DFT results

Crystal, Symmetry, Case, Method, Ionization potential [eV]
Sc3BC3, P4/mmm, "(110) surface, 4.7 Å film", r²SCAN+rVV10, 3.57
Ba₂SbSnP (100) surface, "P2₁/m, no. 11", 14.7 Å film, LDA, 2.90